Simulation summary

We ran HSE06 on r2SCAN geometries on an O atom (bonded to 2 In, 1 Ga and 1 Zn; 3.03 Å from the defect) at an O vacancy (charge +2; the missing O was bonded to 1 Ga and 2 Zn; nearest metals Zn at 2.6 Å, Zn at 2.8 Å, Zn at 2.9 Å, Ga at 2.9 Å and Ga at 3.5 Å) in InGaZnO4 with an amorphous structure (remark: such values missed their lab check; a learned potential made the glass) and found that its quadrupole coupling C_Q of ¹⁷O is -4.84 MHz.
When interstitial H at the coincidence interface of C54 TiSi2(001) with Ru(0001) (one solute per 0.79 nm² of interface, 1:3 commensurate surface cells, twist angle 29.9°, in-plane strains of 2% and 1.4% in Ru, axes chosen so that a < b < c) is calculated with DFT (PBEsol) (remark: the same calculation in r2SCAN missed its lab check; an idealized interface, with no sites tried inside the Ru; the conductor would break within itself first), the Rice-Wang change in the work of separation per solute atom (negative if embrittling) (solute on the Ru fracture surface) is -1.04 eV.
We ran ωB97M-V//r2SCAN+rVV10 on the reaction O-H* + HfCl4 → O-HfCl3* + HCl at a full inhibitor layer of (dimethylamino)trimethylsilane (bound by SiMe3(NMe2) + H* → SiC3H9* + C2H7N; 3.4 per nm²), less one molecule per cell, on amorphous TiO2 with 4.1 OH per nm² (1.46 nm² cell) (remark: not checked against measurements; one patch of a glass that a learned potential made) and found that its transition-state energy (relative to the separated reactants) is -0.88 eV, its activation barrier (from the adsorbed state) is 1.09 eV, its shift of the transition-state energy by the inhibitor (inhibited less uninhibited surface, each at its best site) is 0.56 eV, its reaction energy (from the separated reactants to the adsorbed products) is -1.15 eV and its reaction energy (from the separated reactants to the separated products) is -0.89 eV.
We ran transition-state theory on r2SCAN+rVV10 on the reaction Ru(tmm)(CO)3 → Ru(CO)3* + tmm* (Ru(tmm)(CO)3 = tricarbonyl(trimethylenemethane)ruthenium) on disordered RuO2 layer on Ru(0001), with 3.8 OH per nm² (a model of ruthenium's native oxide) (1.57 nm² supercell, gas pressure 10 Pa) (remark: this method missed its lab check on sticking probabilities; includes a change of the surface's moments; one patch of a glass that a learned potential made; the adsorbed molecule has a nearly broken bond; the product can fall back, so it assumes a further step that takes 1 s; with estimated vibrations) and found that its log10 of the net rate per site in s⁻¹, ignoring competing reactions (150 °C) is -11.6, its log10 of the net rate per site in s⁻¹, ignoring competing reactions (250 °C) is -9.7, its log10 of the net rate per site in s⁻¹, ignoring competing reactions (350 °C) is -9.4 and its log10 of the net rate per site in s⁻¹, ignoring competing reactions (450 °C) is -10.0.
We ran DFT (PBEsol) on the band of the symmetric Si-H stretch of SiH2 bonded to I and O (one mode per cell) at the reacting site after the step O-H* + SiH2I2 → O-SiH2I* + HI on α-cristobalite SiO2(101) surface with 4.9 single silanol groups per nm² (computational cell 1.6 nm² in area) (remark: the product may have lower forms) and found that its mean length of the stretching bonds is 1.488 Å.
When an In atom (with a share of the trapped electrons; neighbours O at 2.16, 2.17, 2.35 and 2.48 Å; nearest metal Zn at 2.57 Å; 2.58 Å from the defect) at interstitial H (charge -1; as a hydroxyl; nearest metals In at 2.6 Å, Ga at 2.6 Å, Ga at 2.8 Å, In at 2.8 Å and In at 3.1 Å) in amorphous 10:1:1 indium-gallium-zinc oxide is calculated with HSE06 ΔSCF on r2SCAN geometries (remark: not checked against measurements; a learned potential made the glass; it may ionize in a larger cell; metals trap two of the electrons, and in HSE06 such forms are almost never as stable as charge +1; includes a lasting rearrangement of the glass; without the cell's charged background, about 0.2 eV higher per unit of positive charge), the core-level In 3d binding-energy shift (relative to its element's mean in the defect-free film) is -0.13 eV.
When GaGeSr (P63/mmc) (after r2SCAN structural relaxation) is calculated with PBEsol + Boltzmann transport with a constant mean free path (remark: the same calculation in r2SCAN missed its lab check; the mean Hall coefficient's sign depends on the scattering that is assumed), the ordinary weak-field Hall coefficient at 295 K (negative if electron-like) (field along a) is -1.45 ×10⁻¹⁰ m³/C, the ordinary weak-field Hall coefficient at 295 K (negative if electron-like) (field along c) is -2.23 ×10⁻¹⁰ m³/C and the ordinary weak-field Hall coefficient at 295 K (negative if electron-like) (averaged over directions) is -1.71 ×10⁻¹⁰ m³/C.
When Li2CuSn2 (I41/amd) (r2SCAN structure) is calculated with PBEsol + Boltzmann transport with a constant mean free path (remark: not checked against measurements), the transverse orbital magnetoresistance Δρ/ρ (averaged over three axes, with field times mean free path at 100 T nm) is 2.5 %, the transverse orbital magnetoresistance Δρ/ρ (averaged over three axes, with field times mean free path at 1000 T nm) is 51 %, the longitudinal orbital magnetoresistance Δρ/ρ (averaged over three axes, with field times mean free path at 100 T nm) is 1.1 % and the longitudinal orbital magnetoresistance Δρ/ρ (averaged over three axes, with field times mean free path at 1000 T nm) is 20 %.